First-principles data

| crystal | space group | system | theory | remark | result |
|---|---|---|---|---|---|
| Pb2SnO3 (lead tin oxide) | P2_1/m | uniaxially strained by -3.6% along [100], zero transverse strain | HSE06@PBE | - | calculated E_g 0.83 eV |
| B11 TiAg | - | uniaxially strained by +1.5% along [100], zero transverse strain | PBE | - | N(E) within ~0.2 eV of E_F 0.443 states/eV per atom; ⟨v_F⟩ 4.156 10⁵ m/s |
| TiWO5 (titanium tungsten oxide) | I4mm | - | revPBE | doubtful | hole effective mass m_h* harmonically averaged over directions 1.484 mₑ |
| C5 Hf5 O2 | C2/m | - | SevenNet-0 (machine-learned potential) | - | enthalpy of formation -1.31 eV atom⁻¹ |
| WMoS4 (tungsten molybdenum sulfide) | P-6m2 | - | PBE+D3(BJ) | - | softest optical mode frequency at q = 0 (negative if unstable) 32.72 cm⁻¹; ⟨ε_∞⟩ 12.19; directionally averaged long-wavelength refractive index 3.492 |
| NiAs (nickel arsenide) | F-43m | - | PBEsol | - | N(E) within ~0.2 eV of E_F 0.782 states/eV per atom; ⟨v_F⟩ 6.697 10⁵ m/s; ΔE relative to Cmc21 406.6 meV atom⁻¹ |
| Nb2TiN3 (niobium titanium nitride) | P2/m | at the lattice parameters of Hf2TiN3 | PW91 | - | calculated E_g 0.00 eV |
| In2AlN3 (indium aluminum nitride) | P-3m1 | -1.2% uniaxial strain parallel to [11-20] | PBEsol | - | atomic volume 11.1 A^3/atom |
| Td-WTe2 | - | under biaxial strain of -1.2% in the (001) plane | MS2 | - | N(E) within ~0.4 eV of E_F 0.232 states/eV per atom |
| Ta3NbIr8 | P3m1 | on the lattice of Ta3NbCo8 | PBEsol | - | calculated E_g 0.00 eV |
| ScBiGa2O6 (scandium bismuth gallium oxide) | R3 | - | PBE | - | Debye temperature from elastic constants 427.4 K |
| In5P2As2Sb | I-4m2 | - | PET-OMAD-S+D3(BJ) (machine-learned potential) | - | softest optical mode frequency at q = 0 (negative if unstable) 34.83 cm⁻¹ |
| In2PAs | P-4m2 | at 2 GPa | optB88-vdW | - | atomic volume 27.0 A^3/atom |
| TiTaNbAl9 intermetallic | Fmm2 | - | MACE-MPA-0 (machine-learned potential) | without LO-TO splitting | highest optical phonon frequency at Γ 372 cm⁻¹ |
| Ba2BiNbO6 | Pmm2 | - | SevenNet-0 (machine-learned potential) | without LO-TO splitting | highest optical phonon frequency at Γ 728 cm⁻¹ |
| InAlSb2 (indium aluminum antimonide) | I-42d | under biaxial strain of +2% in the (001) plane | PBE+D4 | without LO-TO splitting | highest optical phonon frequency at Γ 301 cm⁻¹ |